{"formula": "amorphous oxide with a metal composition of In:Ga:Zn = 4:2:3", "case": "O atom (bonded to 4 In at 2.09 to 2.28 Å), defect-free, quenched sample 5", "xc": "DFT (r2SCAN)", "remark": "such values missed their lab check; a learned potential made the glass", "quadrupole coupling C_Q of ¹⁷O [MHz]": -2.54, "field-gradient asymmetry η": 0.64}
{"formula": "a-InGaZnO₄ at a low density of 5.53 g/cm³", "case": "O atom (bonded to 1 In and 2 Ga; 3.45 Å from the defect) at an O vacancy (charge +2; the missing O was bonded to 2 In, 1 Ga and 1 Zn; nearest metals Ga at 2.2 Å, In at 2.3 Å, In at 2.6 Å, Zn at 3.7 Å and Zn at 3.7 Å)", "xc": "HSE06 on r2SCAN geometries", "remark": "such values missed their lab check; a learned potential made the glass; includes a lasting rearrangement of the glass", "quadrupole coupling C_Q of ¹⁷O [MHz]": 4.83}